Computed values

trigonal ZrMo2Si3C6 (P3m1, no. 156) by PET-OMat-S (machine-learned potential) -> elastic tensor component C11 287.1 GPa, elastic tensor component C12 114.0 GPa, elastic tensor component C13 127.0 GPa, elastic tensor component C33 403.9 GPa, elastic tensor component C44 -43.53 GPa